Within PBE+D3(BJ), BGaN4Zn3 (space group No. 9) is found to have a conduction-band effective mass of 0.23 mₑ.
Within r2SCAN, Ce substituting for In in corundum-type In2O3 (space group R-3c) (1 in 12) (remark: doubtful: it includes the strain energy of another functional's geometry) is found to have an energy of substitution of -4.27 eV.
A (010)-oriented film of LaO3Y (ca. 8 Å thick, in the ordered crystal's own setting) was studied in r2SCAN, where its calculated minimum direct band gap equals 3.635 eV.
Within PET-OMat-S (machine-learned potential), CSSiZn (space group No. 160) is found to have a wavenumber of the lowest-lying optical phonon at the Brillouin zone centre (negative if imaginary) of 137.1 cm⁻¹.
Within PBEsol, a (110) film of W (about 13 Å thick) is found to have an electron work function of 4.94 eV.
Within MACE-MPA-0 (machine-learned potential), NaLiTaNbO6 (space group R3) is found to have an alloy formation enthalpy from the R3 parent compounds NaLiTa2O6 and NaLiNb2O6 of -0.748 meV atom⁻¹.
Within PET-MAD-S 1.6 (machine-learned potential), the epsilon-NTi2(001) surface (space group No. 136) (7.6 Å thick) is found to have a surface energy per unit area of 2.93 J/m2.
the BiHfPt(110) surface (space group No. 107) (12.1 Å thick) was studied in PBE, where its surface energy per unit area equals 0.96 J/m2.
Al2NP (space group No. 160) was studied in r²SCAN+rVV10, where its incompressibility equals 124 GPa.
C4Sn3Zr (space group No. 215) was studied in HSE06, where its calculated energy gap equals 2.69 eV.
The (11-20) surface of Cu4Al3 (space group R-3m) (6.7 Å film) was studied in r2SCAN, where its electron work function equals 4.33 eV.
A 2D form of Hf3S4Se2 (space group No. 8) (2 layers thick) was studied in PBE+D3(BJ), where its calculated minimum direct band gap equals 0.908 eV.